First-principles data

Task: estimate the DD-PBE0 result for interstitial H in amorphous InGaZnO4 (cooled at 3 K/ps) (mean over samples, Fermi level at the conduction band minimum, against ½H2) (remark: a learned potential made the glass; not checked against measurements).
Answer: lowest defect formation energy over all sites, charge state +1 -0.57 eV and most-stable-site formation energy (charge -1, only hydridic H counted at -1) 0.39 eV